Computed values

La2CdIn [Fm-3m] by DFT (r2SCAN) -> ε_2 at 3 eV excluding the intraband (Drude) term 10, ε_2 at 5 eV excluding the intraband (Drude) term 5.5
WTaSe4 [P-6m2] by r²SCAN+rVV10 -> ε_2 at 0.5 eV excluding the intraband (Drude) term 3.1, ε_2 at 0.75 eV excluding the intraband (Drude) term 0.48, ε_2 at 1 eV excluding the intraband (Drude) term 0.72, ε_2 at 1.25 eV excluding the intraband (Drude) term 2.6, ε_2 at 1.5 eV excluding the intraband (Drude) term 4.4, ε_2 at 2 eV excluding the intraband (Drude) term 3.9
ScCd2Sn [P4/mmm] by DFT (r2SCAN) -> ε_2 at 3 eV excluding the intraband (Drude) term 13, ε_2 at 5 eV excluding the intraband (Drude) term 7.2
InCaGe [C2/m] by DFT (r2SCAN) -> ε_2 at 0.5 eV excluding the intraband (Drude) term 17, ε_2 at 0.75 eV excluding the intraband (Drude) term 17, ε_2 at 1 eV excluding the intraband (Drude) term 16, ε_2 at 1.25 eV excluding the intraband (Drude) term 24, ε_2 at 1.5 eV excluding the intraband (Drude) term 31, ε_2 at 2 eV excluding the intraband (Drude) term 27
ZnRhCoNb [F-43m] by DFT (r2SCAN) -> ε_2 at 3 eV excluding the intraband (Drude) term 28, ε_2 at 5 eV excluding the intraband (Drude) term 8.3
Co4SrGe6 [I-42m] by DFT (r2SCAN) -> ε_2 at 3 eV excluding the intraband (Drude) term 19, ε_2 at 5 eV excluding the intraband (Drude) term 11
InCo2MnC [P4/mmm] by DFT (r2SCAN) -> ε_2 at 0.5 eV excluding the intraband (Drude) term 44, ε_2 at 0.75 eV excluding the intraband (Drude) term 30, ε_2 at 1 eV excluding the intraband (Drude) term 22, ε_2 at 1.25 eV excluding the intraband (Drude) term 20, ε_2 at 1.5 eV excluding the intraband (Drude) term 17, ε_2 at 2 eV excluding the intraband (Drude) term 17
LaIrP [I41md] by DFT (r2SCAN) -> ε_2 at 0.5 eV excluding the intraband (Drude) term 23, ε_2 at 0.75 eV excluding the intraband (Drude) term 20, ε_2 at 1 eV excluding the intraband (Drude) term 21, ε_2 at 1.25 eV excluding the intraband (Drude) term 22, ε_2 at 1.5 eV excluding the intraband (Drude) term 20, ε_2 at 2 eV excluding the intraband (Drude) term 16
Cu3Mg [P63/mmc] by DFT (r2SCAN) -> ε_2 at 0.5 eV excluding the intraband (Drude) term 35, ε_2 at 0.75 eV excluding the intraband (Drude) term 24, ε_2 at 1 eV excluding the intraband (Drude) term 39, ε_2 at 1.25 eV excluding the intraband (Drude) term 26, ε_2 at 1.5 eV excluding the intraband (Drude) term 11, ε_2 at 2 eV excluding the intraband (Drude) term 6.0
ordered Hf0.25Zr0.5Ti0.25N [P2/m] by DFT (r2SCAN) -> ε_2 at 0.5 eV excluding the intraband (Drude) term 46, ε_2 at 0.75 eV excluding the intraband (Drude) term 13, ε_2 at 1 eV excluding the intraband (Drude) term 6.2, ε_2 at 1.25 eV excluding the intraband (Drude) term 4.0, ε_2 at 1.5 eV excluding the intraband (Drude) term 3.2, ε_2 at 2 eV excluding the intraband (Drude) term 2.2
Au2Cu9Pt [P4/mmm] by DFT (r2SCAN) -> ε_2 at 3 eV excluding the intraband (Drude) term 8.4, ε_2 at 5 eV excluding the intraband (Drude) term 5.0
La8Ag2Zn [C2/m] by DFT (r2SCAN) -> ε_2 at 3 eV excluding the intraband (Drude) term 7.9, ε_2 at 5 eV excluding the intraband (Drude) term 3.7
Pt2PdY4 [R-3m] by DFT (r2SCAN) -> ε_2 at 3 eV excluding the intraband (Drude) term 5.8, ε_2 at 5 eV excluding the intraband (Drude) term 11
Ca3Ga2Ge4 [C2/m] by DFT (r2SCAN) -> ε_2 at 3 eV excluding the intraband (Drude) term 26, ε_2 at 5 eV excluding the intraband (Drude) term 7.4
Ga3Ir2La3 [Cmcm] by DFT (r2SCAN) -> ε_2 at 0.5 eV excluding the intraband (Drude) term 85, ε_2 at 0.75 eV excluding the intraband (Drude) term 52, ε_2 at 1 eV excluding the intraband (Drude) term 35, ε_2 at 1.25 eV excluding the intraband (Drude) term 25, ε_2 at 1.5 eV excluding the intraband (Drude) term 21, ε_2 at 2 eV excluding the intraband (Drude) term 18
Y2PdPt4Ga3 [P-4m2] by DFT (r2SCAN) -> ε_2 at 0.5 eV excluding the intraband (Drude) term 94, ε_2 at 0.75 eV excluding the intraband (Drude) term 50, ε_2 at 1 eV excluding the intraband (Drude) term 37, ε_2 at 1.25 eV excluding the intraband (Drude) term 25, ε_2 at 1.5 eV excluding the intraband (Drude) term 21, ε_2 at 2 eV excluding the intraband (Drude) term 15
Al8MgLa3 [R3m] by DFT (r2SCAN) -> ε_2 at 3 eV excluding the intraband (Drude) term 15, ε_2 at 5 eV excluding the intraband (Drude) term 6.6
Sn2Au2Sr [P4/nmm] by DFT (r2SCAN) -> ε_2 at 3 eV excluding the intraband (Drude) term 12, ε_2 at 5 eV excluding the intraband (Drude) term 5.4
AlAg2Mg4 [R-3m] by DFT (r2SCAN) -> ε_2 at 0.5 eV excluding the intraband (Drude) term 61, ε_2 at 0.75 eV excluding the intraband (Drude) term 42, ε_2 at 1 eV excluding the intraband (Drude) term 30, ε_2 at 1.25 eV excluding the intraband (Drude) term 27, ε_2 at 1.5 eV excluding the intraband (Drude) term 26, ε_2 at 2 eV excluding the intraband (Drude) term 30
La2Ni3PtSb4 [P-4m2] by DFT (r2SCAN) -> ε_2 at 0.5 eV excluding the intraband (Drude) term 54, ε_2 at 0.75 eV excluding the intraband (Drude) term 43, ε_2 at 1 eV excluding the intraband (Drude) term 27, ε_2 at 1.25 eV excluding the intraband (Drude) term 20, ε_2 at 1.5 eV excluding the intraband (Drude) term 19, ε_2 at 2 eV excluding the intraband (Drude) term 16
Ga2Au2ZrSc [P-6m2] by DFT (r2SCAN) -> ε_2 at 3 eV excluding the intraband (Drude) term 13, ε_2 at 5 eV excluding the intraband (Drude) term 9.7
Ni3NbCa2As4 [P-4m2] by DFT (r2SCAN) -> ε_2 at 0.5 eV excluding the intraband (Drude) term 34, ε_2 at 0.75 eV excluding the intraband (Drude) term 21, ε_2 at 1 eV excluding the intraband (Drude) term 17, ε_2 at 1.25 eV excluding the intraband (Drude) term 14, ε_2 at 1.5 eV excluding the intraband (Drude) term 15, ε_2 at 2 eV excluding the intraband (Drude) term 14
Al3Cu2PdZr2Hf [Amm2] by DFT (r2SCAN) -> ε_2 at 3 eV excluding the intraband (Drude) term 13, ε_2 at 5 eV excluding the intraband (Drude) term 9.1
Al4Ni2Sc [Pnma] by DFT (r2SCAN) -> ε_2 at 3 eV excluding the intraband (Drude) term 17, ε_2 at 5 eV excluding the intraband (Drude) term 9.9